When the (100) facet of La3CoBi (space group I4/mcm) (14.9 Å film) is calculated with HSE06 hybrid DFT, the average DOS within approximately ±0.2 eV of the Fermi level is 0.576 states/eV per atom.
When the (010) facet of TiWNi2Si2 (space group P2_1/m) (7.2 Å film) is calculated with HSE06 hybrid DFT, the average DOS within approximately ±0.2 eV of the Fermi level is 0.505 states/eV per atom.
When the (001) facet of Cr2Co (space group I4/mmm) (11.1 Å film) is calculated with r2SCAN-L, the average DOS within approximately ±0.2 eV of the Fermi level is 1.065 states/eV per atom.
When the (0001) surface of Li2ZnSi (space group P63/mmc) (16.3 Å film) is calculated with r2SCAN+D3(BJ), the average DOS within approximately ±0.2 eV of the Fermi level is 0.082 states/eV per atom.
When an ultrathin sheet of Hf2ZrTiTe8 (space group C2/m) (1 layer) is calculated with N12, the average DOS within approximately ±0.2 eV of the Fermi level is 0.340 states/eV per atom.
We ran HSE12s+SOC on Ru4RhAl5 (space group P4/mmm) and found that its average DOS within approximately ±0.2 eV of the Fermi level is 0.504 states/eV per atom.
We ran HSE06 hybrid DFT on a (10-11) film of AlB2 (about 10 Å thick) and found that its average DOS within approximately ±0.2 eV of the Fermi level is 0.073 states/eV per atom.
When the (100) surface of CaMnFeSi2 (space group I-4m2) (5.8 Å film) is calculated with BLYP, the average DOS within approximately ±0.2 eV of the Fermi level is 0.691 states/eV per atom, the spin polarisation near the Fermi level is -26.94 % and the maximum local spin moment is 3.112 Bohr magnetons.
We ran GGA-PBEsol on Cr4Ru (space group I4/m) and found that its average DOS within approximately ±0.2 eV of the Fermi level is 1.149 states/eV per atom, its shear modulus (VRH average) is 119.9 GPa, its modulus of elasticity (Hill average) is 316.3 GPa, its elastic tensor component C11 is 448.3 GPa, its elastic tensor component C12 is 228.8 GPa and its elastic tensor component C13 is 199.8 GPa.
We ran MS-PBEl on MgPtAgGa (space group F-43m) and found that its average DOS within approximately ±0.2 eV of the Fermi level is 0.299 states/eV per atom and its mean Fermi velocity ⟨v_F⟩ is 10.96 10⁵ m/s.
We ran r2SCAN meta-GGA on the (110) facet of Hf4VN4 (space group I4/m) (14.6 Å film) and found that its average DOS within approximately ±0.2 eV of the Fermi level is 0.407 states/eV per atom.
When Pt2Pd2Ni5 (space group C2/m) is calculated with optPBE-vdW, the average DOS within approximately ±0.2 eV of the Fermi level is 1.576 states/eV per atom, the spin polarisation near the Fermi level is -65.27 % and the maximum local spin moment is 0.754 Bohr magnetons.
We ran GGA-PBEsol on a film, in (001) orientation, of ScZrBi (about 8 Å thick (on the ordered crystal's own axes), with Hf for the outermost Sc) and found that its average DOS within approximately ±0.2 eV of the Fermi level is 1.119 states/eV per atom.
When the (100) facet of In2Sn5 (space group Immm) (8.4 Å film) is calculated with r2SCAN meta-GGA, the average DOS within approximately ±0.2 eV of the Fermi level is 0.430 states/eV per atom.
When the (010) facet of Pd3Ag2Sn (space group Cmmm) (6.1 Å film) is calculated with r2SCAN+SOC, the average DOS within approximately ±0.2 eV of the Fermi level is 0.286 states/eV per atom.
We ran GGA-PBEsol on the (110) facet of tetragonal Zr2Cu (11.3 Å film) and found that its average DOS within approximately ±0.2 eV of the Fermi level is 1.019 states/eV per atom.
When a film, in (10-11) orientation, of aluminium (about 11 Å thick, with Cu for the outermost Al) is calculated with WC, the average DOS within approximately ±0.2 eV of the Fermi level is 0.371 states/eV per atom.
When PdNi3In6 (space group P3m1) is calculated with r2SCAN meta-GGA, the average DOS within approximately ±0.2 eV of the Fermi level is 0.314 states/eV per atom.
We ran HSE06 hybrid DFT on the (001) facet of TiTa2Nb6 (space group C2/m) (5.0 Å film) and found that its average DOS within approximately ±0.2 eV of the Fermi level is 0.904 states/eV per atom.
We ran vdW-DF on the (001) surface of LaPd2Au (space group Pmma) (6.8 Å film) and found that its average DOS within approximately ±0.2 eV of the Fermi level is 0.562 states/eV per atom.
When the (010) facet of Pt2B (space group Pnnm) (5.6 Å film) is calculated with r2SCAN meta-GGA (remark: doubtful), the average DOS within approximately ±0.2 eV of the Fermi level is 0.492 states/eV per atom.
We ran rev-vdW-DF2+U on a (001) film of DyTiGe (about 8 Å thick, with Sc for the outermost Dy) and found that its average DOS within approximately ±0.2 eV of the Fermi level is 0.908 states/eV per atom and its maximum local spin moment is 0.001 Bohr magnetons.
When the (010) facet of HfZr3N2 (space group Amm2) (3.8 Å film) is calculated with DFT-LDA, the average DOS within approximately ±0.2 eV of the Fermi level is 0.845 states/eV per atom.
When a film, in (110) orientation, of Cs2Rh2NiS4 (about 8 Å thick (on the ordered crystal's own axes), with Se for the outermost S) is calculated with r2SCAN meta-GGA, the average DOS within approximately ±0.2 eV of the Fermi level is 0.624 states/eV per atom, the spin polarisation near the Fermi level is -38.28 % and the maximum local spin moment is 0.568 Bohr magnetons.
We ran HSE06 hybrid DFT on CrIrAl2 (space group Fm-3m) and found that its average DOS within approximately ±0.2 eV of the Fermi level is 0.243 states/eV per atom, its spin polarisation near the Fermi level is 65.21 % and its maximum local spin moment is 3.412 Bohr magnetons.
When the (001) facet of YScIr (space group Pnma) (12.8 Å film) is calculated with GGA-PBEsol, the average DOS within approximately ±0.2 eV of the Fermi level is 0.978 states/eV per atom.
We ran HSE06 hybrid DFT on the (100) surface of SrRuRhP2 (space group I-4m2) (7.9 Å film) and found that its average DOS within approximately ±0.2 eV of the Fermi level is 0.251 states/eV per atom.
When the (100) facet of Ta4Ru (space group I4/m) (7.2 Å film) is calculated with GGA-PBEsol, the average DOS within approximately ±0.2 eV of the Fermi level is 0.835 states/eV per atom.
When the (10-10) facet of MnNi3Ga2 (space group P-3m1) (14.0 Å film) is calculated with HSE06 hybrid DFT, the average DOS within approximately ±0.2 eV of the Fermi level is 0.339 states/eV per atom, the spin polarisation near the Fermi level is -17.56 % and the maximum local spin moment is 4.079 Bohr magnetons.
When the (010) facet of SrLa7 (space group Immm) (11.4 Å film) is calculated with HSE06 hybrid DFT, the average DOS within approximately ±0.2 eV of the Fermi level is 0.970 states/eV per atom.
We ran mTASK on WRhPt (space group I4mm) and found that its average DOS within approximately ±0.2 eV of the Fermi level is 0.657 states/eV per atom and its mean Fermi velocity ⟨v_F⟩ is 5.646 10⁵ m/s.
When the (110) surface of Hf3Zn2 (space group P4/mmm) (6.8 Å film) is calculated with HSE06 hybrid DFT, the average DOS within approximately ±0.2 eV of the Fermi level is 0.584 states/eV per atom.